First-principles data

r²SCAN predicts that a neutral N vacancy in KB3CN2 (Amm2, #38) (remark: unsure) has a vacancy-induced change in total magnetic moment of 0.00 μ_B.

r²SCAN gives Mg3NiTi4O12 (3-2-12) (R-3, #148) a surface energy σ of 1.35 J m-2.

r²SCAN predicts that TiWC2 (R3m, #160) has an E_f of -0.61 eV per atom.

r²SCAN predicts that anatase-type zirconium dioxide has a ρ of 4.75 g/cm³, an energy above the convex hull of competing phases of 48 meV per atom and an atomisation energy per atom of 7.47 eV per atom. When ZrO2 (phase not stated) is measured, the density is 6.1 g/cm³ (ceramic, approximate value) and the cohesive energy is 7.6 eV per atom.

r²SCAN predicts that Hf3Pd4As4 (100) (Pm, #6) has a ΔE_ads of undissociated H2S at the r²SCAN level of -1.16 eV.

r²SCAN predicts that Gd4TiO4Se4 (C2/m) (remark: the magnetic order is undecided) has a maximum on-site magnetic moment of 6.85 μ_B, a net magnetization of 0.00 T and a lowest energy among non-FM spin configurations, referenced to FM of -4 meV per magnetic atom.

r2SCAN+rVV10 gives rock-salt YSb (Fm-3m) a net magnetization of 0.00 μ_B/atom.

r2SCANh gives KMo2O5 (Immm) (remark: the magnetic order is undecided) a net magnetization of 0.10 μ_B/atom.